DFT results

Crystal & System & Theory & Remark & Shortest bond from adsorbate N to surface Sr [Å] & Shortest bond from adsorbate N to surface Ti [Å] & Shortest bond from adsorbate N to surface O [Å] \\
\hline
atomic N adsorbed on hydroxylated tetragonal SrTiO3(001), SrO-ended, with 3.3 OH that bridge two Sr and 3.3 lattice OH per nm² & coverage of 0.83 × 10¹⁴ cm⁻² & r2SCAN+rVV10 & the real surface's reconstruction is left out; the surface is metastable, as it has a lower form; a bond of the surface opens & 2.64 & 1.98 & 1.30 \\